According to r²SCAN + harmonic transition-state theory, an O vacancy near the interface of SiO2 on Si(001) (model 2) (1.4 Å into the amorphous SiO2 from interface 1, total charge 0, reaction: Si-Si + H2O → Si-OH + H-Si) (remark: one path at one site in one model; only H's modes are counted, with one too many at the saddle; no tunnelling; not checked against measurements) has a factor by which the reverse reaction is faster with hydrogen than with deuterium at 125 °C of 0.9 and a factor by which the reverse reaction is faster with hydrogen than with deuterium at 400 °C of 0.9.
At the r²SCAN + harmonic transition-state theory level, an O vacancy near the interface of HfO2/SiO2 on Si(001) (0.7 Å into the amorphous SiO2 from interface 1, the upper (001) face of Si against SiO2, total charge 0, reaction: Si-Si + HF → Si-F + H-Si) (remark: one path at one site in one model; an end point may not be fully relaxed; only H's modes are counted; no tunnelling; not checked against measurements) shows a factor by which the reverse reaction is faster with hydrogen than with deuterium at 125 °C of 2.8 and a factor by which the reverse reaction is faster with hydrogen than with deuterium at 400 °C of 2.0.
According to r²SCAN + harmonic transition-state theory, a Ga dangling bond (backed by two As and one O) near the interface of Al2O3 on Ga-terminated GaAs(001) (0.5 Å into the GaAs from interface 2, the lower cation-terminated (001) face of GaAs against Al2O3, total charge 0, reaction: Ga• + HF → Ga-F + H) (remark: one path at one site in one model; the released atom ends up bonded, not free; only H's modes are counted; no tunnelling; not checked against measurements) has a factor by which the reverse reaction is faster with hydrogen than with deuterium at 125 °C of 1.8 and a factor by which the reverse reaction is faster with hydrogen than with deuterium at 400 °C of 1.6.
According to r²SCAN + harmonic transition-state theory, missing O atom near the interface of amorphous Al<sub>2</sub>O<sub>3</sub> with amorphous SiO<sub>2</sub> (2.6 Å into the amorphous Al2O3 from interface 1, total charge +1, reaction: H in the O vacancy → the vacancy + H on a nearby anion) (remark: one path at one site in one model; the products have a lower arrangement; only H's modes are counted; no tunnelling; not checked against measurements) has a factor by which the reverse reaction is faster with hydrogen than with deuterium at 125 °C of 3.7 and a factor by which the reverse reaction is faster with hydrogen than with deuterium at 400 °C of 2.3.
At the r²SCAN + harmonic transition-state theory level, V_O near the a-Al<sub>2</sub>O<sub>3</sub>/bixbyite-In<sub>2</sub>O<sub>3</sub>(001) interface (0.0 Å into the amorphous Al2O3 from interface 2, total charge +1, reaction: H in the O vacancy → the vacancy + H on a nearby anion) (remark: one path at one site in one model; the products have a lower arrangement; only H's modes are counted; no tunnelling; not checked against measurements) shows a factor by which the reverse reaction is faster with hydrogen than with deuterium at 125 °C of 4.8 and a factor by which the reverse reaction is faster with hydrogen than with deuterium at 400 °C of 2.6.
At the r²SCAN + harmonic transition-state theory level, a Si dangling bond with three C back bonds near the interface of SiO<sub>2</sub> on 4H-SiC{0001} polar faces (0.8 Å into the 4H-SiC from interface 1, the Si face, (0001), of 4H-SiC against SiO2, total charge 0, reaction: Si-H → bare Si + H in a nearby bond) (remark: one path at one site in one model; the bonds that change differ from those named; a lower spin state wasn't relaxed; only H's modes are counted, with one too many at the saddle; no tunnelling; the same calculation in HSE06 missed its lab check) shows a factor by which the reverse reaction is faster with hydrogen than with deuterium at 125 °C of 1.2 and a factor by which the reverse reaction is faster with hydrogen than with deuterium at 400 °C of 1.1.
At the r²SCAN + harmonic transition-state theory level, a Si dangling bond (backed by three Si, a centre of the Pb family) near the interface of Si<sub>4</sub>O<sub>5</sub>N<sub>2</sub> on (001)-oriented Si (0.9 Å into the Si from interface 1, total charge +1, reaction: among the atoms of Si-H + H in a bond of the channel, a step that breaks Si-H and Si-H and forms Si-Si and H-H) (remark: one path at one site in one model; a more direct path may be much lower; the end is hardly a minimum; the end differs between HSE06 and r2SCAN; a lower spin state wasn't relaxed; only H's modes are counted; no tunnelling; the same calculation in HSE06 missed its lab check) shows a factor by which the reverse reaction is faster with hydrogen than with deuterium at 125 °C of 1.5 and a factor by which the reverse reaction is faster with hydrogen than with deuterium at 400 °C of 1.5.
According to r²SCAN + harmonic transition-state theory, the •Si≡N3 defect near the interface of Si<sub>3</sub>N<sub>4</sub> on polar-face GaN (5.1 Å into the amorphous Si3N4 from interface 2, the N face, (000-1), of GaN against Si3N4, total charge 0, reaction: Si• + HF → Si-F + H) (remark: one path at one site in one model; a higher saddle may be missing; more than one step, with one saddle converged; only H's modes are counted; no tunnelling; not checked against measurements) has a factor by which the reverse reaction is faster with hydrogen than with deuterium at 125 °C of 1.3 and a factor by which the reverse reaction is faster with hydrogen than with deuterium at 400 °C of 1.4.
At the r²SCAN + harmonic transition-state theory level, regular network O atom close to the interface of amorphous Al<sub>2</sub>O<sub>3</sub> on amorphous InGaZn<sub>4</sub>O<sub>7</sub> (2.2 Å into the amorphous InGaZn4O7 from interface 1, total charge +1, reaction: O-H → H on another O, sought towards the channel's middle) (remark: one path at one site in one model; only H's modes are counted; no tunnelling; not checked against measurements) shows a factor by which the reverse reaction is faster with hydrogen than with deuterium at 125 °C of 3.9 and a factor by which the reverse reaction is faster with hydrogen than with deuterium at 400 °C of 2.4.
According to r²SCAN + harmonic transition-state theory, regular network O atom close to the interface of amorphous Al<sub>2</sub>O<sub>3</sub> on amorphous InGaZnO<sub>4</sub> (3.1 Å into the amorphous Al2O3 from interface 2, total charge +1, reaction: O-H → H on another O, sought towards the channel's middle) (remark: one path at one site in one model; may include a change elsewhere in the stack; an end point may not be fully relaxed; the products have a lower arrangement; only H's modes are counted; no tunnelling; not checked against measurements) has a factor by which the reverse reaction is faster with hydrogen than with deuterium at 125 °C of 3.6 and a factor by which the reverse reaction is faster with hydrogen than with deuterium at 400 °C of 2.3.
According to r²SCAN + harmonic transition-state theory, a near-interface oxygen vacancy in the a-Al<sub>2</sub>O<sub>3</sub>/ZnO(11-20) stack (3.8 Å into the ZnO from interface 1, total charge +1, reaction: H in the O vacancy → the vacancy + H on a nearby anion) (remark: one path at one site in one model; the products have a lower arrangement; only H's modes are counted; no tunnelling; not checked against measurements) has a factor by which the reverse reaction is faster with hydrogen than with deuterium at 125 °C of 5.1 and a factor by which the reverse reaction is faster with hydrogen than with deuterium at 400 °C of 2.7.
At the r²SCAN + harmonic transition-state theory level, a regular O atom near the interface of amorphous HfO2 on amorphous In3GaZn2O8 (1.7 Å into the amorphous In3GaZn2O8 from interface 1, total charge +1, reaction: O-H → H on another O, sought towards the channel's middle) (remark: one path at one site in one model; the products have a lower arrangement; only H's modes are counted; no tunnelling; not checked against measurements) shows a factor by which the reverse reaction is faster with hydrogen than with deuterium at 125 °C of 3.8 and a factor by which the reverse reaction is faster with hydrogen than with deuterium at 400 °C of 2.4.